Calculated properties

compound & space group & case & theory & result & measured \\
\hline
SnGe23O48 & C2, monoclinic & - & r2SCANh & ρ 4.31 g/cc; signed distance to the hull of all other phases (positive above) 73 meV atom⁻¹ & - \\
γ-lead tetragermanate & - & - & DFT (r2SCAN) & ρ 5.97 g/cc; signed distance to the hull of all other phases (positive above) 19 meV atom⁻¹; cohesive energy Ec 4.87 eV/atom & PbGe4O9 (otjisumeite): density 5.77 g/cm³ (single crystal, calculated from X-ray cell) \\
tetragonal tungstia & P4/nmm, tetragonal & - & r2SCAN+U+rVV10 & ρ 6.96 g/cc; signed distance to the hull of all other phases (positive above) 18 meV atom⁻¹ & WO3 (P21/c): density 7.16 g/cm³ (crystalline, approximate) \\
AgZnAl & Amm2, orthorhombic & - & DFT (r2SCAN) & ρ 7.08 g/cc; signed distance to the hull of all other phases (positive above) 37 meV atom⁻¹; cohesive energy Ec 2.65 eV/atom; electronic DOS g(EF) 0.16 per eV per atom & - \\
Sm8Pd7PbSb16 & I-4m2, tetragonal & - & DFT (r2SCAN) & ρ 8.67 g/cc; signed distance to the hull of all other phases (positive above) 74 meV atom⁻¹; electronic DOS g(EF) 0.47 per eV per atom & - \\
Cs4OBr2 & I4/mmm & - & DFT (r2SCAN) & ρ 3.88 g/cc; signed distance to the hull of all other phases (positive above) 39 meV atom⁻¹; cohesive energy Ec 2.81 eV/atom & - \\
UB4 & P4/mbm & - & DFT (r2SCAN) & ρ 9.25 g/cc; signed distance to the hull of all other phases (positive above) -111 meV atom⁻¹; cohesive energy Ec 6.61 eV/atom; electronic DOS g(EF) 0.11 per eV per atom & density 9.32 g/cm³ (298 K), cohesive energy 6.36 eV per atom (tetragonal, atomization energy from thermochemical data at 298 K) \\
Cs2Au3Bi5 & Ibam, orthorhombic & - & r2SCAN+rVV10 & ρ 9.99 g/cc; signed distance to the hull of all other phases (positive above) 32 meV atom⁻¹; cohesive energy Ec 2.77 eV/atom; electronic DOS g(EF) 0.41 per eV per atom & - \\
Y2TlTe & Cmcm & - & r2SCANh & ρ 7.38 g/cc; signed distance to the hull of all other phases (positive above) 5 meV atom⁻¹ & - \\
U3Ni3Sb4 & I-43d, cubic & - & DFT (r2SCAN) & ρ 10.89 g/cc; signed distance to the hull of all other phases (positive above) -99 meV atom⁻¹; cohesive energy Ec 4.70 eV/atom & - \\
ZrSeCl & Pmmn, orthorhombic & - & r2SCAN+rVV10 & ρ 4.75 g/cc; signed distance to the hull of all other phases (positive above) 11 meV atom⁻¹; cohesive energy Ec 5.15 eV/atom; electronic DOS g(EF) 0.44 per eV per atom & - \\
Hf4BN3 & R-3m & - & r2SCAN+rVV10 & ρ 13.15 g/cc; signed distance to the hull of all other phases (positive above) 75 meV atom⁻¹; cohesive energy Ec 7.59 eV/atom; electronic DOS g(EF) 0.22 per eV per atom & - \\
C3As4 & P-43m, cubic & spin-paired calculation & DFT (r2SCAN) & ρ 5.85 g/cc; cohesive energy Ec 4.02 eV/atom; electronic DOS g(EF) 0.057 per eV per atom & - \\
Zr3Cu4Ge2 & P-62m, hexagonal & - & DFT (r2SCAN) & ρ 7.86 g/cc; signed distance to the hull of all other phases (positive above) -18 meV atom⁻¹; cohesive energy Ec 5.01 eV/atom; electronic DOS g(EF) 0.36 per eV per atom & - \\
HfPt2Ag & Pmmn & - & DFT (r2SCAN) & ρ 16.86 g/cc; signed distance to the hull of all other phases (positive above) 65 meV atom⁻¹; cohesive energy Ec 5.97 eV/atom; electronic DOS g(EF) 0.37 per eV per atom & - \\
TiW15Ru48 & Fmm2 & - & DFT (r2SCAN) & ρ 14.14 g/cc; signed distance to the hull of all other phases (positive above) 18 meV atom⁻¹; cohesive energy Ec 6.72 eV/atom; electronic DOS g(EF) 1.10 per eV per atom & - \\
Ga4GeSi3O14 & P1, triclinic & spin-paired calculation & DFT (r2SCAN) & ρ 4.39 g/cc; cohesive energy Ec 5.51 eV/atom & - \\
Ir2GaSn2 & P63/mmc & - & DFT (r2SCAN) & ρ 11.69 g/cc; cohesive energy Ec 4.90 eV/atom; electronic DOS g(EF) 0.452 per eV per atom & - \\
LaNiSb & P63/mmc, hexagonal & - & r2SCAN+rVV10 & ρ 7.52 g/cc; signed distance to the hull of all other phases (positive above) 44 meV atom⁻¹; cohesive energy Ec 4.95 eV/atom; electronic DOS g(EF) 0.33 per eV per atom & - \\
ScAsTe & Pnma, orthorhombic & - & DFT (r2SCAN) & ρ 6.09 g/cc; signed distance to the hull of all other phases (positive above) 53 meV atom⁻¹; cohesive energy Ec 4.16 eV/atom & - \\
Ta4CN & C2/m, monoclinic & - & DFT (PBEsol) & ρ 15.49 g/cc; signed distance to the hull of all other phases (positive above) 48 meV atom⁻¹; electronic DOS g(EF) 0.38 per eV per atom & - \\
Y7Zr8RuN16 & P-1, triclinic & - & DFT (r2SCAN) & ρ 6.74 g/cc; signed distance to the hull of all other phases (positive above) 85 meV atom⁻¹; cohesive energy Ec 6.72 eV/atom; electronic DOS g(EF) 0.30 per eV per atom & - \\
Tl2Mg3Cl8 & R-3m & - & r2SCAN+rVV10 & ρ 3.66 g/cc; signed distance to the hull of all other phases (positive above) 43 meV atom⁻¹; cohesive energy Ec 3.48 eV/atom & - \\
Sr16Mn8O29 & P1, triclinic & - & r2SCAN+U & ρ 5.23 g/cc; signed distance to the hull of all other phases (positive above) 0 meV atom⁻¹ & - \\